At the MS0 level, the (110) surface of Ti5Nb (Amm2) (7.8 Å film) (remark: doubtful: it includes the strain energy of another functional's geometry) shows a surface energy σ of 2.1 J/m2.

According to PET-OMAD-S (machine-learned potential), a neutral Au interstitial in Y2Au2Sn (P42/mnm) (40-atom cell, from the pure elements) has an E_form of 0.3 eV.

At the mBEEF level, LiMnO5P (P-1, #2) shows a largest single-site spin moment (m_max) of 2.633 μ_B.

At the PBEsol+D3(BJ) level, S3SnSr2 (C2/c, #15) (remark: doubtful) shows a reciprocal of the direction-averaged inverse hole effective mass of 0.475 m₀.